r2SCAN predicts that MgPtO3 (11-2) in P21/c, No. 14 has a surface energy per unit area of 1.82 J m-2.

r2SCAN gives La2Sb2O7 in Fd-3m, No. 227 a minimum ħω_p over polarizations of 1.82 eV, an ωp,mid/ωp,max (principal values) of 1, a solar-weighted absorptance of a planar surface of 77 %, a luminous transmittance in daylight (10 nm film) of 77 %, a Q_LSP (−ε′/ε″) at 633 nm of 0.00 and a spectral reflectance at 633 nm of 15 %.

r2SCAN gives KTe2 in C2/c, No. 15 a hyperbolic bandwidth of 2.62 eV, a C*ab of 1, a CIE L* of 81, an a* value of 0.00, a b* value of 1 and a solar-weighted absorptance of a planar surface of 44 %.

r²SCAN+rVV10 predicts that the (10-16) surface of Bi2AsTe2SI3 in P3m1 (remark: perhaps lowered by a distortion) has a surface energy per unit area of 0.34 J m-2.

r2SCAN predicts that Ru3Ir in P63/mmc, No. 194 has a bulk modulus B0 of 353 GPa.

HSE06 gives K2MgH4 in I4/mmm a calculated direct band gap of 4.96 eV.

r²SCAN+U gives Mg9Ni16O32 in R3, No. 146 a formation energy from the elements of -1.63 eV per atom.

r²SCAN+rVV10 predicts that Ta4MoSe10 in P-3m1, No. 164 has a cell volume per atom of 21.9 Å3/atom.

r2SCAN gives Co3PtGa4 in P4/mmm, No. 123 a formation energy from the elements of -0.27 eV per atom.

r²SCAN+rVV10 gives ErBO3 in P-1 a calculated density of 7.69 g/cm³ and an E_compound − E_competing phases of 41 meV per atom.

r²SCANh gives CdGa18P18S in P1 a calculated energy gap of 2.32 eV.

AMSET (on r²SCAN's bands) gives CdZn2Ge3As2P4 in Fdd2, No. 43 a μe in the photodiode of 2647.6 cm²/Vs and a photodiode hole mobility μh of 634.3 cm²/Vs.

fully quasi-harmonic phonons in HSE06 (with r²SCAN's k-mesh correction) gives anatase-type ZrO2 a full-QHA orientation-averaged linear expansion coefficient αL at 300 K with the HSE06 hybrid functional of 2.1 ppm/K. Measurements on ZrO2 (monoclinic, P21/c) find a linear thermal expansion coefficient of 8 10⁻⁶/K (298 to 1353 K).

Meep, on r²SCAN predicts that MnRuAl3 in P3m1, No. 156 has a dense L/S contrast of the mask of 93.9 % and a best focus (BF) difference between two pitches on the photomask of 7.2 nm.

r2SCAN predicts that Li4Al2Ti5Nb4O25 in Cmc21 has a net magnetization of 0.00 μB/atom.

r2SCAN gives CoGa (10-11) in R-3m, No. 166 a surface energy per unit area of 1.79 J m-2.